At the r2SCAN+rVV10 level, a free-standing 2D crystal of SnNiTiS3 shows an E_vac − EF of 4.05 eV. According to BEEF-vdW, Cd2ZnMgLi4As4 (I-42m) has an average electron effective mass of 0.05 m_e. At the r2SCAN+SOC level, a (110)-oriented RuTa5 surface (P4/mmm) (6.8 Å thick film) (remark: doubtful: it includes the strain energy of another functional's geometry) shows a surface formation energy of 2.83 J/m^2. At the PBEsol level, orthorhombic YbLaO3 (Pnma) shows a formation energy from the elements of -3.23 eV per atom.